DFT results

## WHfSi2C4 (space group #156), (11-20) face, 6.4 Å thick film
PBEsol results
calculated Eg: 0.00 eV